DFT results

When a Zn atom (bonded to 3 O; to 4 O without the defect; 2.25 Å from the defect) at an O vacancy with one H 3.7 Å away (charge -1; as H on metal; the missing O was bonded to 2 Ga and 1 Zn; the metals nearest to the vacant site are Zn at 1.4 Å, In at 1.9 Å, Zn at 2.3 Å, Ga at 3.0 Å and Zn at 3.3 Å) in non-crystalline In–Ga–Zn oxide with [In]:[Ga]:[Zn] = 1:1:2 is calculated with HSE06 on r2SCAN geometries (remark: such values missed their lab check; a learned potential made the glass; metals trap two of the electrons, and in HSE06 such forms are almost never as stable as charge +1), the electric quadrupole interaction constant C_Q(⁶⁷Zn) is 46.7 MHz.
When randomly placed Ta atoms on W sites in W [Im-3m] (6.0 per 100 lattice sites, atoms at rest, averaged over directions) is calculated with PBEsol + Kubo-Greenwood (remark: the extrapolation to zero broadening is over 20% unsure; spin-orbit coupling, which is left out, would probably raise it), the electrical resistivity in the T → 0 limit is 1.8 μΩ cm and the residual resistivity per unit defect concentration is 0.30 μΩ cm per % of sites.
We ran RPBE at r2SCAN's lattice on substitutional Mg on the Al site next to substitutional N on the O site (Mg_Al–N_O) in alpha-Al2O3 [R-3c] (charge +1, C1 symmetry) and found that its N–O bond length at the defect is 1.464 Å and its average Mg–O bond length over 2 bonds to the defect Mg is 1.884 Å.
We ran collision theory for hard spheres 5 Å across on the gas-phase oxidative addition RhCp(CO) + HBr → RhHCpBr(CO) (remark: not checked against measurements; no saddle was found, and the real rate may be far lower; may be far slower at low pressure) and found that its log10 of an upper bound on the high-pressure-limit rate coefficient in cm³ molecule⁻¹ s⁻¹ at 100 °C is -9.5, its log10 of an upper bound on the high-pressure-limit rate coefficient in cm³ molecule⁻¹ s⁻¹ at 200 °C is -9.5, its log10 of an upper bound on the high-pressure-limit rate coefficient in cm³ molecule⁻¹ s⁻¹ at 300 °C is -9.4 and its log10 of an upper bound on the high-pressure-limit rate coefficient in cm³ molecule⁻¹ s⁻¹ at 400 °C is -9.4.
We ran r2SCAN on iodine trapped by the osmium vacancy in cubic Al1 Os1 [Pm-3m] (I next to 8 Al and 6 Os) and found that its closest I-Al contact is 2.81 Å, its closest I-Os contact is 2.98 Å and its I–vacancy distance (vacancy on the nearest ideal Os site) is 0.00 Å.
When one impact of a neutral 25 eV Ar atom on Cu(111) surface, bare before 9.1 Cl per nm² were added (incident along the normal, aimed at a point 0.1 Å from the highest Cu atom, on a line that passes 1.83 Å from Cl 1.6 Å above the top and 1.97 Å from Cl 1.6 Å above the top, slab at 0 K, depths below the host's highest atom, negative above it) is calculated with r2SCAN molecular dynamics (remark: one trajectory, not a mean), the E_kin of the slab at 1.2 fs is 0.00 eV, the E_kin of the slab at 7.1 fs is 0.00 eV, the E_kin of the slab at 13.1 fs is 0.01 eV, the E_kin of the slab at 19.3 fs is 0.21 eV, the E_kin of the slab at 26.5 fs is 2.06 eV and the E_kin of the slab at 38.6 fs is 11.51 eV.
When dissolved La in Ag [Fm-3m] is calculated with PBEsol on r2SCAN geometries (remark: the same calculation in r2SCAN missed its lab check on differences between solutes), the equilibrium vacancy-mechanism diffusion activation energy Q, measured from its lowest-energy site is 1.29 eV.
We ran HSE06 on F on O's site in amorphous In-Ga-Zn oxide (In:Ga:Zn = 2:3:1) (at an O site originally bonded to Ga at 1.84 Å, Ga at 1.87 Å, In at 2.07 Å) (remark: a learned potential made the glass; not checked against measurements; one site in one model) and found that its Fermi level, counted upwards from the conduction band minimum, at which the ion takes two electrons and parts into a neutral O vacancy and a distant ion (charge +1) is 0.12 eV.
When Fe on Al's site in zinc-blende AlAs [F-43m] (in its lowest form at each charge) is calculated with HSE06 (remark: not checked against measurements), the defect relaxation volume for q = 0 is 0.0 Å^3, the biaxial strain coefficient of the formation energy, (001) plane, tensile strain positive, charge state q = 0 is 0 meV/% and the slope of defect formation energy vs. axial tensile strain, uniaxial stress in the [110] direction, q = 0 is 0 meV/%.
When substitutional Br on the O site (Br_O) in ferroelectric LiNbO3 is calculated with HSE06 (remark: an unsure finite-size correction; a lower state may be missing; the host's gap is unsure; this method missed its lab check), the (7+/5+) transition level above the valence band is 1.21 eV and the (7+/5+) transition level below the conduction band is 3.92 eV.
We ran PBEsol on r2SCAN geometries on interstitial Si in HfC [Fm-3m] (remark: not checked against measurements) and found that its dissolution energy of Si, referenced to bulk Si is 5.57 eV.
When substitutional Ga on the Zr site next to substitutional La on the Zr site (Ga_Zr–La_Zr) in monoclinic ZrO2 (charge -1, spin 1/2, about C1 symmetry, nucleus: Zr with 7 O at 2.03 to 2.37 Å, 2.14 Å from the atom with the most spin) is calculated with PBEsol on HSE06 geometries (remark: this charge is never the stable one), the ⁹¹Zr nuclear quadrupole coupling constant (NQCC) is -40.0 MHz and the Voronoi spin population of the atom is -0.013 electrons.
When an In atom (bonded to 5 O; to 6 O without the defect; 2.52 Å from the defect) at an O vacancy (charge +2; the missing O was bonded to 4 In; nearest metals In at 2.3 Å, In at 2.5 Å, In at 2.7 Å, In at 2.8 Å and Zn at 3.1 Å) in In-Zn-O in the amorphous phase (In:Zn at. ratio 1:1) is calculated with HSE06 on r2SCAN geometries (remark: such values missed their lab check, which had only other elements; a learned potential made the glass; includes a lasting rearrangement of the glass; the sign means little, as η is near 1), the ¹¹⁵In nuclear quadrupole coupling constant (C_Q) is -192 MHz.
We ran DD-PBE0 on HSE06 geometries on substitutional Al on the Zr site next to substitutional Si on the Hf site (Al_Zr–Si_Hf) in ordered Hf0.5Zr0.5O2 [Pc] (polar orthorhombic phase, Hf and Zr in alternate (001) planes, charge 0, spin 1/2, about C1 symmetry, nucleus: Si with 6 O at 1.74 to 1.86 Å, part of the defect, 1.79 Å from the atom with the most spin) (remark: a lower, rearranged state exists; the isotropic part lacks core polarization) and found that its ²⁹Si a_iso is 30.2 MHz and its anisotropic ²⁹Si hyperfine constant b (A∥ = a + 2b) is -0.57 MHz.
We ran (RPA+rSE)@PBEsol//r2SCAN+rVV10 on the reaction OH(surface) + HF(g) → F(surface) + H2O(g) on reconstructed hydroxylated tetragonal SrTiO3(001), SrO-terminated, with OH bridging two Sr and lattice OH, after replacing 0.8 OH per nm² by F (1.21 nm² cell) (remark: not checked against measurements; rSE may overbind here) and found that its integral reaction energy at this coverage, averaged from zero coverage is -0.82 eV.
When an O atom (bonded to 1 In and 3 Zn; 3.42 Å from the defect) at an O vacancy (charge +2; the missing O was bonded to 2 In and 2 Zn; nearest metals Zn at 2.1 Å, Zn at 2.3 Å, In at 2.4 Å, In at 2.4 Å and Zn at 2.8 Å) in In-Zn-O in the amorphous phase (In:Zn at. ratio 1:2) is calculated with HSE06 on r2SCAN geometries (remark: such values missed their lab check; a learned potential made the glass; includes a lasting rearrangement of the glass), the ¹⁷O quadrupole coupling C_Q (eQV_zz/h) is -1.90 MHz.